crystal, space group, functional, result, experiment
BaCaThO4, Pmc21, r²SCAN, crystallographic density Dx 6.54 g/cm³; atomization energy per atom 6.49 eV atom⁻¹, -
Mg2In2S5, P-3m1, r²SCAN+rVV10, crystallographic density Dx 3.64 g/cm³; energy relative to the most stable decomposition products 41 meV per atom; atomization energy per atom 3.86 eV atom⁻¹, -
ZrO2, Fd-3m, GGA-PBE, crystallographic density Dx 2.19 g/cm³; energy relative to the most stable decomposition products 232 meV per atom; atomization energy per atom 7.34 eV atom⁻¹, "ZrO2 (phase not stated): density = 5.76 g/cm³, cohesive energy = 7.7 eV per atom (heat of atomization, solid oxide)"
ordered Cs0.75Na0.25Au, I-43m, r²SCAN, crystallographic density Dx 6.81 g/cm³; energy relative to the most stable decomposition products 114 meV per atom; atomization energy per atom 2.35 eV atom⁻¹, -
Cs3NaPd2H4, Cmcm, r²SCAN, crystallographic density Dx 4.41 g/cm³; energy relative to the most stable decomposition products 29 meV per atom; atomization energy per atom 2.35 eV atom⁻¹, -
CsLiW3O9, P-6m2, r²SCAN, crystallographic density Dx 7.43 g/cm³; atomization energy per atom 6.04 eV atom⁻¹; electronic DOS g(EF) 0.252 per eV per atom, -
Cr(OH)S, I41md, GGA-PBE, crystallographic density Dx 3.37 g/cm³; energy relative to the most stable decomposition products 65 meV per atom; atomization energy per atom 4.19 eV atom⁻¹, -
U3Os3Pt2Si, R3m, r²SCAN, crystallographic density Dx 17.81 g/cm³; energy relative to the most stable decomposition products 63 meV per atom; atomization energy per atom 6.85 eV atom⁻¹; electronic DOS g(EF) 0.87 per eV per atom, -
NaCl-type NaI, -, r²SCAN+rVV10, crystallographic density Dx 3.80 g/cm³; energy relative to the most stable decomposition products -795 meV per atom; atomization energy per atom 2.77 eV atom⁻¹, "density = 3.67 g/cm³, cohesive energy = 2.6 eV per atom (from formation heats)"
ScFe6P4, P-6m2, r²SCAN, crystallographic density Dx 6.36 g/cm³; atomization energy per atom 4.69 eV atom⁻¹; electronic DOS g(EF) 0.52 per eV per atom, -
ZrNiSb, Pnma, r²SCAN, crystallographic density Dx 8.45 g/cm³; energy relative to the most stable decomposition products 42 meV per atom; atomization energy per atom 4.98 eV atom⁻¹; electronic DOS g(EF) 0.48 per eV per atom, -
Ti2VH6, I4/mmm, GGA-PBE, crystallographic density Dx 4.11 g/cm³; energy relative to the most stable decomposition products 0 meV per atom; atomization energy per atom 3.68 eV atom⁻¹; electronic DOS g(EF) 0.51 per eV per atom, -
Cr2Ta4O13, C2/m, GGA-PBE, crystallographic density Dx 6.80 g/cm³; atomization energy per atom 6.85 eV atom⁻¹, -
Sc2NiAl4Si2, I4/mmm, r²SCAN, crystallographic density Dx 3.51 g/cm³; atomization energy per atom 4.64 eV atom⁻¹; electronic DOS g(EF) 0.32 per eV per atom, -
Nb2ReB2, P4/mbm, r²SCAN, crystallographic density Dx 10.90 g/cm³; atomization energy per atom 7.28 eV atom⁻¹; electronic DOS g(EF) 0.31 per eV per atom, -
Na5Ti3O8, F222, r²SCAN+U, crystallographic density Dx 3.72 g/cm³; energy relative to the most stable decomposition products 40 meV per atom, -